HSE06 gives the complex formed by a silicon vacancy and a substitutional boron atom in diamond cubic Si (ground-state configuration in each charge state) (remark: the spin is unsure) a formation enthalpy change ΔH<sub>f</sub> of the defect (q = -1, E<sub>F</sub> = E<sub>VBM</sub>) at -1.5% hydrostatic volumetric strain of -208 meV, a formation enthalpy change ΔH<sub>f</sub> of the defect (q = -1, E<sub>F</sub> = E<sub>VBM</sub>) at +1.5% hydrostatic volumetric strain of 178 meV, a ΔE<sub>f</sub> at -2% biaxial strain in the (001) plane, lowest-energy defect orientation, q = -1, E<sub>F</sub> = E<sub>VBM</sub> of -513 meV, a ΔE<sub>f</sub> at +2% biaxial strain in the (001) plane, lowest-energy defect orientation, q = -1, E<sub>F</sub> = E<sub>VBM</sub> of 73 meV, a formation enthalpy change of the defect in charge state -1 with uniaxial loading along [110] to -1% strain, preferred orientation, Fermi energy at the valence-band edge of -183 meV and a formation enthalpy change of the defect in charge state -1 with uniaxial loading along [110] to +1% strain, preferred orientation, Fermi energy at the valence-band edge of 1 meV.
r2SCAN predicts that an O atom (bonded to 1 In and 2 Ga; to 2 In and 2 Ga without the defect; 3.16 Å from the defect) at an O vacancy holding two H (charge 0; as two H on metals; the missing O was bonded to 3 Ga; nearest metals Ga at 1.6 Å, Ga at 2.1 Å, Ga at 2.8 Å, Ga at 2.9 Å and Zn at 3.3 Å) in melt-quenched amorphous InGaZnO<sub>4</sub> (quench rate 3 K/ps) (remark: such values missed their lab check; a learned potential made the glass; includes a lasting rearrangement of the glass) has a ¹⁷O NMR quadrupolar coupling parameter C_Q of 3.68 MHz and an electric field gradient asymmetry parameter of 0.46.
ωB97M-V//r2SCAN+rVV10 gives AlMe3 adsorbed on β-Si3N4(0001) with 6.0 Cl and 6.0 NH per nm² (molecular adsorption, coverage 0.67 nm⁻²) (remark: not checked against measurements; at best metastable, as a reacted form is lower in r2SCAN+rVV10) an E(adsorbate/surface) − E(surface) − ½E(Al2Me6) of 0.06 eV.
r2SCAN+rVV10 gives the reaction O-H* + SiH4 → O-SiH3* + H2 on amorphous SiO<sub>2</sub> surface with an OH density of 4.1 nm⁻² (A = 1.45 nm² per cell) (remark: this method missed its lab check on barriers; one patch of a glass that a learned potential made; the slab has a lower form) an activation energy E<sub>a</sub> referenced to the adsorbed state of 1.50 eV and an E<sub>TS</sub> − E(separated reactants) of 1.17 eV.